FeCuSi (Cmcm), at a pressure of 16 GPa by DFT (PBEsol) -> magnetic moment 0.00 μB/atom
UNi₂Al₃ (P6/mmm) by DFT (r2SCAN) (remark: not the ground state) -> magnetic moment 0.37 μB/atom
SrCuAs (P63/mmc) by hybrid DFT (HSE06) -> calculated band gap 0.55 eV
K₃Na₂AuO₂Te (P4̄m2) by hybrid DFT (HSE06) -> volume 27.0 Å³/atom